Computed values

1. Sc3Pd2Al3 in P-62m: r²SCAN mean Bader basin volume (Sc) 11.2 Å³, mean Bader basin volume (Pd) 25.2 Å³, mean Bader basin volume (Al) 21.3 Å³
2. FeAu2CrS4 in P-3m1, trigonal: r²SCAN mean Bader basin volume (Fe) 9.4 Å³, mean Bader basin volume (Au) 24.1 Å³, mean Bader basin volume (Cr) 9.2 Å³, mean Bader basin volume (S) 19.4 Å³
3. Rh2NiGe in Fmmm, orthorhombic: r²SCAN mean Bader basin volume (Rh) 14.8 Å³, mean Bader basin volume (Ni) 10.4 Å³, mean Bader basin volume (Ge) 11.9 Å³
4. CuAuSe3 in Pnma, orthorhombic: r²SCAN mean Bader basin volume (Cu) 14.5 Å³, mean Bader basin volume (Au) 23.1 Å³, mean Bader basin volume (Se) 25.9 Å³
5. Sr2ScPd4Ge3 in P-4m2, tetragonal: r²SCAN mean Bader basin volume (Sr) 18.4 Å³, mean Bader basin volume (Sc) 12.3 Å³, mean Bader basin volume (Pd) 23.1 Å³, mean Bader basin volume (Ge) 20.6 Å³
6. SbOF3 in Immm, orthorhombic: r2SCAN+rVV10 mean Bader basin volume (Sb) 8.3 Å³, mean Bader basin volume (O) 14.1 Å³, mean Bader basin volume (F) 13.2 Å³
7. Tl2Cu3Br8 in C2/m, monoclinic: r2SCAN+U+rVV10 mean Bader basin volume (Tl) 23.9 Å³, mean Bader basin volume (Cu) 13.5 Å³, mean Bader basin volume (Br) 32.6 Å³
8. Rb2Zn2Te3 in C2/m, monoclinic: r2SCAN+rVV10 mean Bader basin volume (Rb) 30.1 Å³, mean Bader basin volume (Zn) 17.4 Å³, mean Bader basin volume (Te) 48.7 Å³
9. SrV3(BO3)4 in P1, triclinic: r2SCAN+U mean Bader basin volume (Sr) 15.6 Å³, mean Bader basin volume (V) 7.6 Å³, mean Bader basin volume (B) 1.5 Å³, mean Bader basin volume (O) 13.2 Å³
10. Sr8PdN4 in R-3m, rhombohedral: r2SCAN+rVV10 mean Bader basin volume (Sr) 25.9 Å³, mean Bader basin volume (Pd) 63.4 Å³, mean Bader basin volume (N) 22.0 Å³
11. Au5Zn5Al2 in R-3m, rhombohedral: r²SCAN mean Bader basin volume (Au) 23.6 Å³, mean Bader basin volume (Zn) 13.0 Å³, mean Bader basin volume (Al) 7.2 Å³
12. In3CrCl6 in R-3c, rhombohedral: r2SCAN+U+rVV10 mean Bader basin volume (In) 29.0 Å³, mean Bader basin volume (Cr) 9.2 Å³, mean Bader basin volume (Cl) 29.4 Å³
13. TaNbCo in Fmmm, orthorhombic: r²SCAN mean Bader basin volume (Ta) 16.3 Å³, mean Bader basin volume (Nb) 15.4 Å³, mean Bader basin volume (Co) 14.3 Å³
14. Y4Ga2S in C2/m, monoclinic: r²SCAN mean Bader basin volume (Y) 19.4 Å³, mean Bader basin volume (Ga) 33.8 Å³, mean Bader basin volume (S) 27.3 Å³
15. Na5SiP3 in P2_1/c, monoclinic: r²SCAN mean Bader basin volume (Na) 10.2 Å³, mean Bader basin volume (Si) 10.2 Å³, mean Bader basin volume (P) 42.1 Å³
16. Mn3Fe3Te2O16 in P1, triclinic: r2SCAN+U mean Bader basin volume (Mn) 7.3 Å³, mean Bader basin volume (Fe) 7.8 Å³, mean Bader basin volume (Te) 8.7 Å³, mean Bader basin volume (O) 13.4 Å³
17. Ti10Sb6P in P-31m, trigonal: r²SCAN mean Bader basin volume (Ti) 12.0 Å³, mean Bader basin volume (Sb) 27.7 Å³, mean Bader basin volume (P) 21.5 Å³
18. BiSnF7 in P21/c: r²SCAN mean Bader basin volume (Bi) 15.9 Å³, mean Bader basin volume (Sn) 9.3 Å³, mean Bader basin volume (F) 15.5 Å³
19. CuPdPtS4 in Imma, orthorhombic: r²SCAN mean Bader basin volume (Cu) 14.2 Å³, mean Bader basin volume (Pd) 14.6 Å³, mean Bader basin volume (Pt) 15.5 Å³, mean Bader basin volume (S) 20.0 Å³
20. wurtzite GaAs in P63mc: r²SCAN mean Bader basin volume (Ga) 16.6 Å³, mean Bader basin volume (As) 28.9 Å³
21. K3PdF6 in P2_1/c, monoclinic: r²SCAN mean Bader basin volume (K) 19.5 Å³, mean Bader basin volume (Pd) 12.3 Å³, mean Bader basin volume (F) 16.5 Å³
22. MnAsSe in P2_1/c, monoclinic: r²SCAN mean Bader basin volume (Mn) 12.3 Å³, mean Bader basin volume (As) 24.2 Å³, mean Bader basin volume (Se) 26.3 Å³
23. Cu2ZnOsO6 in C2/c, monoclinic: r2SCAN+U mean Bader basin volume (Cu) 11.8 Å³, mean Bader basin volume (Zn) 8.7 Å³, mean Bader basin volume (Os) 9.4 Å³, mean Bader basin volume (O) 11.8 Å³
24. RbGdCdS3 in Cmcm, orthorhombic: r2SCAN+rVV10 mean Bader basin volume (Rb) 28.2 Å³, mean Bader basin volume (Gd) 16.7 Å³, mean Bader basin volume (Cd) 18.6 Å³, mean Bader basin volume (S) 32.9 Å³
25. GaTaCl6 in R-3: r2SCAN+rVV10 mean Bader basin volume (Ga) 22.8 Å³, mean Bader basin volume (Ta) 10.8 Å³, mean Bader basin volume (Cl) 29.6 Å³
26. YSc2RhGa3Ge2 in Amm2, orthorhombic: r²SCAN mean Bader basin volume (Y) 15.2 Å³, mean Bader basin volume (Sc) 11.8 Å³, mean Bader basin volume (Rh) 21.7 Å³, mean Bader basin volume (Ga) 17.0 Å³, mean Bader basin volume (Ge) 25.3 Å³
27. C22H14BrN3 in Cc, monoclinic: r2SCAN+rVV10 mean Bader basin volume (C) 10.2 Å³, mean Bader basin volume (H) 6.1 Å³, mean Bader basin volume (N) 20.0 Å³, mean Bader basin volume (Br) 36.0 Å³
28. C3H12N12O2 in P-1, triclinic: r2SCAN+rVV10 mean Bader basin volume (C) 6.5 Å³, mean Bader basin volume (H) 3.8 Å³, mean Bader basin volume (O) 15.4 Å³, mean Bader basin volume (N) 12.5 Å³
29. strontium triarsenide in C2/m, monoclinic: r2SCAN+rVV10 mean Bader basin volume (Sr) 19.4 Å³, mean Bader basin volume (As) 26.8 Å³
30. TaNb2VTe8 in R3m: r2SCAN+rVV10 mean Bader basin volume (Ta) 16.1 Å³, mean Bader basin volume (Nb) 15.9 Å³, mean Bader basin volume (V) 11.8 Å³, mean Bader basin volume (Te) 33.3 Å³
31. In2Mo15Se19 in R-3c: r²SCAN mean Bader basin volume (In) 30.7 Å³, mean Bader basin volume (Mo) 14.1 Å³, mean Bader basin volume (Se) 28.3 Å³
32. Rb3ReO5 in P3_121, trigonal: r²SCAN mean Bader basin volume (Rb) 25.8 Å³, mean Bader basin volume (Re) 10.5 Å³, mean Bader basin volume (O) 17.4 Å³